1. hexagonal Y5Ge3C (P63/mcm), tin substitutional on germanium, doped with 16.7% tin: LDA density of states within about 0.4 eV of the Fermi level 0.541 states/eV per atom